Simulation summary

CGa2La6 [P2_1/c, monoclinic]
functional: DFT (r2SCAN)
La–C nearest-neighbor distance: 2.59 Å
La–Ga nearest-neighbor distance: 3.11 Å

Ag4Ga3Sr2Zn [P-4m2, tetragonal]
functional: DFT (r2SCAN)
Ag–Ga nearest-neighbor distance: 2.62 Å
Ag–Zn nearest-neighbor distance: 2.64 Å
Sr–Ag nearest-neighbor distance: 3.44 Å

Sr3SbN [P63/mmc]
functional: r2SCAN+rVV10
Sr–N nearest-neighbor distance: 2.50 Å
Sr–Sb nearest-neighbor distance: 3.60 Å

CeCsFeS3 [P2_1/m, monoclinic]
functional: r2SCAN+rVV10
Fe–S nearest-neighbor distance: 2.28 Å
Ce–S nearest-neighbor distance: 2.81 Å
Cs–S nearest-neighbor distance: 3.51 Å